Compound & Symmetry & System & Method & Result \\
\hline
Li2TeCl6 & P-31m, No. 162 & - & r2SCAN+rVV10 & volume 23.0 Å³ per atom \\
Sc4SnS3 & Pnnm, No. 58 & - & DFT (r2SCAN) & volume 19.8 Å³ per atom \\
Hf6O11S & P21/c & - & DFT (r2SCAN) & volume 11.9 Å³ per atom \\
TlBa4InTa2O12(10-11) & R-3, No. 148 & - & DFT (r2SCAN) & surface energy 1.17 J/m² \\
MgHf3B8 & P6/mmm, No. 191 & - & DFT (r2SCAN) & formation energy -0.83 eV per atom \\
Zr3C2 & Fddd, No. 70 & - & DFT (r2SCAN) & volume 15.7 Å³ per atom \\
La3SnN & Pm-3m & - & DFT (r2SCAN) & density 6.84 g/cm³ \\
TlInS2 & R-3m, No. 166 & neutral indium monovacancy & DFT (r2SCAN) & change of the net moment by a vacancy 1 μB \\
ScI4 & P-1, No. 2 & - & vdW-DF-cx & theoretical band gap 1.48 eV \\
ThO(CO3) & P-62c & (20-23) surface & r2SCAN+rVV10 & surface energy 1.31 J/m² \\
ZnAl & R-3m, No. 166 & - & DFT (r2SCAN) & formation energy 0.02 eV per atom \\
Zr8O2N & P-3m1, No. 164 & - & DFT (r2SCAN) & elongation of the equilibrium shape 1; flatness of the equilibrium shape 1.04; share of the equilibrium shape on its main form of face 40 %; mean surface energy of the equilibrium shape 1.55 J/m²; formation energy of a 5 nm particle -1.158 eV per atom; sphericity of the equilibrium shape 0.93 \\
Ni3RhAs4Se4 & P1, No. 1 & - & DFT (r2SCAN) & magnetic moment 0.00 μB per atom \\
ordered Mg0.75Zn0.25Te & I-42m, No. 121 & - & hybrid DFT (HSE06) & magnetic moment 0.00 μB per atom \\
Zn2ScTi2TaO10 & Pbcm & (120) surface & DFT (r2SCAN) & surface energy 0.91 J/m² \\
anti-CdI2-type W2C & - & dilute Cu dopant & DFT (r2SCAN) & heat of solution of Cu 1.02 eV; heat of solution of Cu at saturation 1.02 eV; change of volume by one atom of Cu -1.1 Å³; excess of the heat at saturation over that from the element 0.00 eV \\
CsBa7Ir12O36(O2) & R3 & - & DFT (r2SCAN) & formation energy -1.49 eV per atom \\
Y2GeO5 & C2/c, No. 15 & - & DFT (r2SCAN) & magnetic moment 0.00 μB per atom \\
tetragonal Nb3Si(1 3 0) & - & - & DFT (r2SCAN) & work function 3.89 eV \\
CsHg4(1 0 3) & I4/mmm, No. 139 & - & DFT (r2SCAN) & adsorption energy of OH by r2SCAN -0.07 eV \\
ordered Ge0.125Si0.875(3 1 1) & P-43m, No. 215 & - & DFT (r2SCAN) & surface energy 1.45 J/m² \\
Hf2MoSi2 & P4/mbm, No. 127 & - & DFT (r2SCAN) & bulk modulus 183 GPa \\
Dion–Jacobson CsBa2Ta3O10 & - & - & DFT (r2SCAN) & shear modulus 53 GPa; Young's modulus 135 GPa \\
Lu15AgBi16O48 & P1, No. 1 & - & r2SCANh & volume 15.4 Å³ per atom \\